Simulation summary

According to PBE0-D3(BJ) on r2SCAN+rVV10 geometries, the reaction B-O + HCl → B-Cl + H-O of one molecule with one B-O bond in BSG (Si30B8O72, B:Si = 4:15) (single representative site, bond length 1.36 Å, bond angle 149° at the leaving O, nearest neighbors 3 O for the attacked B and 1 B and 1 Si for the leaving O) (remark: the glass is a bond-switching model) has a calculated gap of the cell at Γ (before the molecule comes) of 8.25 eV and a calculated gap of the cell at Γ (with the molecule beside it, before it reacts) of 7.87 eV.
According to PBE0-D3(BJ) on r2SCAN+rVV10 geometries, the reaction Ge-S + NH3 → Ge-NH2 + H-S of one molecule with one Ge-S bond in amorphous GeS2 (at one 2.42 Å bond picked for a low product, with the attacked Ge bonded to 2 S, and the leaving S to 2 Ge at an angle of 89° to the bond) (remark: a learned potential made the glass; the highest of 2 saddles) has a calculated gap of the cell at Γ (at the transition state) of 3.11 eV.
According to PBE0-D3(BJ) on r2SCAN+rVV10 geometries, the reaction Hf-O + HBr → Hf-Br + H-O of one molecule with one Hf-O bond in amorphous Hf2Si2O5N2 (at one 2.05 Å bond picked for a low transition state, with the attacked Hf bonded to 4 O and 1 N, and the leaving O to 1 Si and 1 Hf at an angle of 139° to the bond) (remark: a learned potential made the glass; the molecule splits at another bond first; the attacked bond doesn't fully break) has a calculated gap of the cell at Γ (in the product) of 4.46 eV.
At the r2SCAN+rVV10 level, the reaction B-C + CH3OH → B-OCH3 + H-C of one molecule with one B-C bond in non-crystalline SiBCN with 8 atom % H (represented by Si28B24N54C8H10) (attack on B (linked to 2 N, 1 C) with C leaving (linked to 2 B, 2 Si, at 92°/118°/121° to the breaking bond), for one representative linkage of 1.6 Å) (remark: the glass is a bond-switching model; this glass's gap and easiest reactions may be those of defects) shows a calculated gap of the cell at Γ (before the molecule comes) of 2.74 eV, a calculated gap of the cell at Γ (with the molecule beside it, before it reacts) of 2.79 eV, a calculated gap of the cell at Γ (at the transition state) of 2.75 eV and a calculated gap of the cell at Γ (in the product) of 2.71 eV.